Calculated properties

Zn3Be3Se4Te2 [P3m1, no. 156] was studied in DFT-HSE06, where its calculated band gap equals 2.0 eV.

Y3Rh2Pt [P4/mmm] (on the lattice of Sc3Rh2Pt) was studied in DFT-HSE06 (remark: doubtful), where its N(E) within ~0.2 eV of EF equals 0.334 states/eV per atom.

TiLi2Ag2S4 [I-42m, no. 121] was studied in DFT (LDA), where its cell volume per atom equals 19 Å3/atom.

Within PET-OMAD-S (machine-learned potential), ZrTaNb6 [Amm2] (+2.4% shear strain between [001] and [010]) is found to have a ΔE vs. the undeformed cell of 0.416 meV/atom and a shearing stress (τ) of 0.295 GPa.